Simulation summary

r²SCAN run on V1.5Ta0.5O5 (No. 15), random solid solution finished: mixing energy = 13.0 meV atom⁻¹, mixing enthalpy interaction parameter = 0.242 eV per shared site, density = 5.47 g cm⁻³, unit-cell volume increase over the Vegard value = 0.8 %
r²SCAN run on ZnO0.929Se0.071 (P63mc), random alloy finished: mixing energy = 43.3 meV atom⁻¹, mixing enthalpy interaction parameter = 1.306 eV per shared site, density = 5.76 g cm⁻³, unit-cell volume increase over the Vegard value = -0.5 %